Calculated properties

Formula  Symmetry  Case  Theory  Remark  Result
YScGe<sub>4</sub>  P2/c  -  r2SCAN  -  D<sub>calc</sub> 5.672 g/cm^3; average nearest-neighbor distance 2.671 Å; a 5.458 Å; b lattice parameter 5.460 Å; c-axis lattice parameter 8.764 Å; lattice angle β of the conventional cell 108.0 °
TaPd  P4/nmm  Au<sub>Pd</sub>, 1 of 16 replaced  r2SCAN  -  a 3.295 Å; c-axis lattice parameter 6.068 Å; average distance from the dopant site to its 14 nearest neighbors 2.966 Å; relative change in mean atomic volume 0.419 %
PdAu<sub>14</sub>In  Amm2  H<sub>i</sub><sup>0</sup>, 32-atom supercell, referenced to the pure elements  SevenNet-0 (machine-learned potential)  -  formation energy 0.39 eV
(110) Fe<sub>3</sub>Co<sub>2</sub> surface  P4/mmm  d<sub>slab</sub> = 4.0 Å  HSE06  doubtful: it includes the strain energy of another functional's geometry  surface energy 2.54 J/m2
Zr<sub>2</sub>TiSnTe<sub>8</sub>  P2/m  I<sub>Te</sub> (next to 1 Sn, 1 Ti and 1 Zr), 1 of 16 replaced  r²SCAN+D3(BJ)  -  substitutional energy -0.87 eV
ZnIn<sub>2</sub>SnAs<sub>4</sub>  I-42m  Ge<sub>As</sub>, 1 of 16 replaced  BEEF-vdW  doubtful: it includes the strain energy of another functional's geometry  substitutional energy 1.01 eV
Na<sub>2</sub>CuCaYS<sub>4</sub>  P-42m  -  PBEsol  -  enthalpy of formation -1.19 eV/atom
Cu<sub>3</sub>AsS<sub>4</sub>  P-43m  Ge<sub>As</sub>, 1 of 4 replaced  LDA  -  D(E) averaged from about 0.4 eV below to about 0.4 eV above E<sub>F</sub> 0.430 states/eV per atom